Computed values

compound, theory, nearest-neighbor distance from adsorbate Mo to surface Mo [Å], closest C(ads)–Mo(surf) contact [Å], closest H(ads)–Mo(surf) contact [Å], internal Mo-C bond length of the adsorbate [Å], internal Mo-H bond length of the adsorbate [Å], longest carbon-carbon bond length in the adsorbate [Å]
Mo(CH2CHCHCH2) on Mo(110), rev-vdW-DF2, 2.39, 2.17, 2.10, 2.38, 2.08, 1.49